Computed values

PBE0 run on hexagonal boron nitride, C replacing N next to Al replacing B finished: binding energy (positive if they attract) (Al_B(0) + C_N(+1) → Al_B–C_N(+1)) = 0.59 eV, binding energy (positive if they attract) (Al_B(0) + C_N(0) → Al_B–C_N(0)) = -0.21 eV, binding energy (positive if they attract) (Al_B(0) + C_N(-1) → Al_B–C_N(-1)) = -0.34 eV
DD-RSH-CAM run on CdZnSe2 (P3m1), Se vacancy, site 1b at 1/3 2/3 0.85 (remark: further charges may be stable) finished: transition level above valence band (+2/0) = 0.86 eV, transition level below conduction band (+2/0) = 1.45 eV
r2SCAN meta-GGA run on (4 0 1) Mo3Al8 surface (C2/m, No. 12), terminated by Mo3Al8 over Mo3Al8 finished: tensile surface stress averaged over directions = 1.3 N/m
r²SCAN+rVV10 with HSE06 band edges run on C4H8Li2O8 (P-1), C vacancy, site 2i at 0.38 0.84 0.17 (remark: further charges may be stable) finished: unpaired electrons (charge +2) = 0.00, unpaired electrons (charge 0) = 0.00, unpaired electrons (charge -1) = 1, unpaired electrons (charge -2) = 0.00